With r2SCAN+rVV10, we obtain for a free-standing (100) film of 6 cation layers cut from antipolar orthorhombic (Pbca) ZrO2 (indexed on a 10.1 × 5.3 × 5.1 Å cell, at -3% biaxial strain, bare) (remark: not checked against measurements; it may have no barrier to the lower form; only metastable) a surface energy (mean of both faces, relative to the equally strained crystal) of 2.17 J/m², an energy relative to the bulk monoclinic (P21/c) phase without strain of 667.8 meV per cation, an energy above the lowest structure found for this film of 143 meV per cation and a magnitude of the difference between its faces' vacuum levels of 0.03 eV.

Calculations on a free-standing (100) ZnO slab (bct, P42/mnm) comprising 6 cation layers (Miller indices referred to a 5.5 × 5.5 × 3.3 Å cell, 2×1 surface cell, 2 H2O adsorbed per 36 Å² cell on each surface) with r2SCAN on r2SCAN+rVV10 geometries (remark: the same calculation in r2SCAN+rVV10 missed its lab check) yield a surface energy (mean of both faces, relative to the crystal and free H2O at 0 K) of -0.14 J/m² and an energy change from the bare film (per H2O taken up, negative if favorable) of -1.010 eV.

With PBEsol on r2SCAN+rVV10 geometries, we obtain for polar o-HfO2 (010) (bulk Pmn2_1, free-standing slab, 6 cation layers) (H2O adsorbed on both surfaces at 2 per 26 Å² each, indexed to lattice parameters 3.4, 5.1 and 3.8 Å) (remark: the same calculation in r2SCAN+rVV10 missed its lab check) a surface energy (mean of both faces, relative to the crystal and free H2O at 0 K) of -0.08 J/m² and an energy change from the bare film (per H2O taken up, negative if favorable) of -0.866 eV.

With r2SCAN+rVV10, we obtain for a free-standing θ-Al2O3(010) slab (C2/m) with 10 cation layers (H2O adsorbed on both surfaces at 6 per 64 Å² each, indexed to lattice parameters 11.8, 2.9 and 5.6 Å) (remark: this method missed its lab check) a surface energy (mean of both faces, relative to the crystal and free H2O at 0 K) of -0.36 J/m² and an energy change from the bare film (per H2O taken up, negative if favorable) of -1.668 eV.

Calculations on a free-standing (110) slab of polar orthorhombic (Pca21) Hf0.5Zr0.5O2 with 4 cation layers (spontaneous polarization along c, Hf/Zr/Hf/Zr plane sequence, bare slab) with r2SCAN+rVV10 (remark: not checked against measurements; it may have no barrier to the lower form; only metastable) yield a surface energy (mean of both faces) of 1.88 J/m², an energy relative to the bulk monoclinic (P21/c) phase of 1118.0 meV per cation, an energy above the lowest structure found for this film of 25 meV per cation and a magnitude of the difference between its faces' vacuum levels of 0.00 eV.